DFT results

HISS run on Ga1 Ge1 Mn1 in P4/nmm, (100) in-plane biaxial strain of -1.2% (remark: doubtful) finished: total energy per atom referenced to zero strain = 2.926 meV/atom, mean in-plane stress σ_∥ (positive = tensile) = -2.222 GPa
PET-OMat-S (machine-learned potential) run on Ca1 Cs1 P1 in P4/nmm, (001) in-plane biaxial strain of -1% finished: total energy per atom referenced to zero strain = 0.976 meV/atom, mean in-plane stress σ_∥ (positive = tensile) = -0.434 GPa
PET-OMAD-S (machine-learned potential) run on atokite (Pd3Sn), (111) in-plane biaxial strain of -0.75% finished: total energy per atom referenced to zero strain = 1.629 meV/atom, mean in-plane stress σ_∥ (positive = tensile) = -2.240 GPa
DFT (r2SCAN) run on Ga1 In2 N4 Sc1 in Cm, (100) in-plane biaxial strain of +1% finished: total energy per atom referenced to zero strain = 3.146 meV/atom, mean in-plane stress σ_∥ (positive = tensile) = 4.286 GPa
DFT (r2SCAN) run on PbCd2SeTe2 in Cm, -1.5% uniaxial strain along [010] finished: total energy per atom referenced to zero strain = 0.816 meV/atom, σ (uniaxial, tension positive) = -0.487 GPa
DFT (r2SCAN) run on Cu2SiS3 in Imm2, -2.25% biaxial strain in the (010) plane finished: total energy per atom referenced to zero strain = 9.350 meV/atom, mean in-plane stress σ_∥ (positive = tensile) = -3.901 GPa
EAM (force field) run on L12-ordered Au3Cu, (110) in-plane biaxial strain of +1% finished: total energy per atom referenced to zero strain = 1.856 meV/atom, mean in-plane stress σ_∥ (positive = tensile) = 1.940 GPa
Stillinger-Weber (force field) run on CdHg4SeTe4 in R3m, +1.5% biaxial strain in the (11-20) plane finished: total energy per atom referenced to zero strain = 3.135 meV/atom, mean in-plane stress σ_∥ (positive = tensile) = 1.023 GPa
DFT (r2SCAN) run on wurtzite ZnTe, uniaxial ε_[0001] = +4.5%, ε_⊥ = 0 finished: total energy per atom referenced to zero strain = 16.29 meV/atom, σ (uniaxial, tension positive) = 4.034 GPa
DFT (r2SCAN) run on SnSi2Ge3 in Cm, -1% biaxial strain in the (001) plane finished: total energy per atom referenced to zero strain = 2.283 meV/atom, mean in-plane stress σ_∥ (positive = tensile) = -1.574 GPa
DFT (r2SCAN) run on Cd2 Hg2 Mg2 S5 Te1 in C2, ε_[010] = +3%, uniaxial finished: total energy per atom referenced to zero strain = 1.811 meV/atom, σ (uniaxial, tension positive) = 0.779 GPa
PET-MAD-S 1.6 (machine-learned potential) run on Ga2NAs in P3m1, +1% biaxial strain in the (0001) plane, other dimensions held finished: total energy per atom referenced to zero strain = 2.285 meV/atom, mean in-plane stress σ_∥ (positive = tensile) = 2.139 GPa